Computed values

Within PET-MAD-S 1.6 (machine-learned potential), BeAg₂I₄ [#121] is found to have a G_VRH of 4.61 GPa, a polycrystalline Young's modulus (Hill) of 12.51 GPa, an elastic stiffness c11 of 16.40 GPa, an elastic stiffness c12 of 11.53 GPa, an elastic stiffness c13 of 16.75 GPa and an elastic stiffness c33 of 26.24 GPa.
Within SevenNet-l3i5 (machine-learned potential), SrAuIn₂Ge [#107] is found to have a G_VRH of 8.27 GPa, a polycrystalline Young's modulus (Hill) of 23.52 GPa, an elastic stiffness c11 of 59.78 GPa, an elastic stiffness c12 of 40.12 GPa, an elastic stiffness c13 of 46.85 GPa and an elastic stiffness c33 of 77.60 GPa.